compound  case  theory  remark  result
surface reaction Ir(CH2CHCH2)(CO)3(ads) + O(ads) → Ir(CH2CHCH)(CO)3(ads) + OH(ads) on Ir(211) bearing 7.7 preadsorbed O per nm²  1.82 nm² cell  optB88-vdW//rev-vdW-DF2  the same calculation in rev-vdW-DF2 missed its lab check on clean surfaces' barriers; an adsorbed state may be short-lived; it may split as it lands; only an estimate, as no saddle converged  E_a relative to separately adsorbed reactants 1.14 eV
Si  N–Ge complex (N_i–Ge_Si), net spin 1 μB at charge 0 and 0 μB at charge -1, in a metastable form at charge -1  HISS  -  mass-weighted structural difference ΔQ = (Σ m_i ΔR_i²)^½ between charge states 0 and -1 2.60 amu^½ Å; maximum atomic displacement between charge states 0 and -1 0.31 Å
a-InGaZnO4 terminated by OH at an areal density of 6.9 nm⁻²  band of the bend of OH bonded to Ga (the higher in wavenumber of 2 such; one mode per cell) at the reacting site before the step O-H* + TiCl4 → O-TiCl3* + HCl, 1.2 nm² cell  rev-vdW-DF2  such values missed their lab check in r2SCAN+rVV10; one small patch, and a learned potential made the glass  vibrational frequency in the harmonic approximation 872 cm^-1
SiO2 on the polar planes of GaN  N atom (bonded to 1 Si at 1.76 Å and 3 Ga at 1.98 to 2.04 Å; bonded to the added Si; 1.4 Å into the GaN from the interface at the Ga face (0001) of GaN) at a Ga dangling bond (backed by three N) with Si in place of the Ga (charge +1; spin moment 1 μB; 0.9 Å into the GaN from the interface at the Ga face (0001) of GaN) in a stack  PBEsol ΔSCF on HSE06 geometries  atoms' shifts narrowly missed their lab check; one small model of the interface; the mean of any spin-split line  N 1s binding energy shift referenced to the average in the interior of defect-free GaN 0.58 eV
H_i in a-In-Al-Zn-O (In:Al:Zn = 3:1:2)  154-atom sample no. 4  HSE06 (relaxed in HSE06) + transition-state theory with r2SCAN prefactors  a learned potential made the glass; the activation energy is too high, to judge by measurements on In-Ga-Zn oxides  lg(D / cm² s⁻¹) at 100 °C for q = +1 -20.9; lg(D / cm² s⁻¹) at 200 °C for q = +1 -16.8; lg(D / cm² s⁻¹) at 300 °C for q = +1 -14.2; lg(D / cm² s⁻¹) at 400 °C for q = +1 -12.4
AlN  Sc–C complex (Sc_Al–C_N), charge +3  r2SCAN  -  q_Bader(N) for one atom 2.9 Å from the defect center (higher of 2 distinct values at this distance) -2.25 e; Bader partial charge q on one nitrogen atom lying 3.0 Å from the defect center -2.22 e; Bader partial charge q on one nitrogen atom lying 3.1 Å from the defect center -2.37 e; N Bader charge (mean of 2 atoms, 3.4 Å from defect centre) -2.38 e; Bader partial charge q on one aluminum atom lying 3.5 Å from the defect center 2.40 e; Bader partial charge q on one nitrogen atom lying 3.5 Å from the defect center -2.37 e
a-Sn-Zn-O (Sn:Zn = 1:1) containing an H_i defect  155-atom sample no. 5  r2SCAN  a learned potential made the glass; not checked against measurements  average relative energy across all O sites, with the most stable configuration found as zero, charge +1 0.76 eV; std. dev. of E over all O sites, charge state +1 0.38 eV
amorphous In-Zn oxide (In:Zn = 2:1)  O atom (bonded to 3 In and 1 Zn at 2.09 to 2.28 Å), defect-free, quenched sample 7  HSE06 on r2SCAN geometries  such values missed their lab check; a learned potential made the glass  oxygen-17 quadrupolar coupling C_Q 2.23 MHz
Mo-substitutional Ga in freestanding ML 2H-MoTe2  -  rev-vdW-DF2  a lower bound, as the guest's own compounds aren't counted; not checked against measurements  formation energy of the neutral defect (Mo-rich, Ga from solid Ga) 2.93 eV; formation energy of the neutral defect (Te-rich, Ga from solid Ga) 2.39 eV
a-InGaZnO (In:Ga:Zn = 1:4:1)  Ga atom (bonded to 4 O; 2.56 Å from the defect) at an O vacancy (charge +2; the missing O was bonded to 2 Ga and 1 Zn; nearest metals Ga at 2.0 Å, Ga at 2.3 Å, Ga at 2.6 Å, Zn at 2.7 Å and In at 3.4 Å)  LAK on r2SCAN geometries  such values missed their lab check; a learned potential made the glass; includes a lasting rearrangement of the glass  gallium-71 quadrupolar coupling C_Q -21.6 MHz
splitting of adsorbed CH2CCHC into adsorbed CHCCHC and one hydrogen adatom on the silicon-terminated (210) face of HfSi (axis lengths b < c < a)  -  RPBE//rev-vdW-DF2  -  activation energy from the adsorbed reactant 1.49 eV
amorphous gallium zinc oxide with an atomic Ga:Zn ratio of 5:1  Ga atom (neighbours O at 1.87, 1.88, 1.90 and 1.92 Å; nearest metal Ga at 2.94 Å; 2.16 Å from the defect) at an O vacancy (charge +2; the missing O was bonded to 3 Ga; nearest metals Ga at 1.9 Å, Ga at 2.2 Å, Ga at 2.3 Å, Ga at 3.0 Å and Ga at 3.5 Å)  HSE06 ΔSCF on r2SCAN geometries  not checked against measurements; a learned potential made the glass; without the cell's charged background, about 0.2 eV higher per unit of positive charge  Ga 2p core-level shift (CLS) from the mean Ga binding energy in the pristine film 0.62 eV
(100)-oriented HfF4 surface  ligand transfer F* + HCOOH → HCOO* + HF, which hands HCOO to a top Hf atom (originally bonded to 6 F), 1.52 nm² cell  RPBE//r2SCAN+rVV10  not checked against measurements; the product has a lower form  net reaction energy including product desorption, relative to the separated reactants 0.71 eV; desorption energy of the product molecule 0.42 eV
β-Si3N4(0001) with 6.0 NH2 and 6.0 NH per nm²  etch step (*N)2(*NH)Sn(NH2) + HF(g) → (*N)2(*NH)SnF + NH3(g) (HF replacing NH2; Sn in place of the reacting Si atom), 1.50 nm² cell  HSE06-D3(BJ)//r2SCAN+rVV10 with a CCSD(T) cluster correction  not checked against measurements  adsorption energy E_ads before reaction (negative = exothermic) -0.71 eV; energy of the separated products relative to the separated reactants -0.53 eV; ΔE (separated reactants → adsorbed products) -0.74 eV; desorption energy E_des of the volatile product 0.21 eV
the aqueous cleavage of the Si-O bond of Si(OH)3-OH by F⁻  2 further explicit waters, etchant at 1 mol/L, associative path  ωB97M-V/SMD//B3LYP-D4  this method missed its lab check  in vacuo electronic energy contribution to the free energy of activation at 25 °C 59.6 kJ mol⁻¹; solvation part of ΔG_act (continuum model, T = 25 °C) 8.1 kJ mol⁻¹; vibrational zero-point term in the activation Gibbs energy at T = 25 °C -5.1 kJ mol⁻¹; thermal enthalpy component of the free energy barrier at 25 °C -1.8 kJ mol⁻¹; entropic barrier −TΔS‡ at 25 °C 4.0 kJ mol⁻¹
the reactant complex of the gas-phase insertion AlH(CH3)2 + SiHCl → Al(SiH2Cl)(CH3)2  singlet  PW6B95-D3(BJ)//ωB97X-D3(BJ)  not checked against measurements  enthalpy relative to the separated reactants at 298 K -115.5 kJ mol⁻¹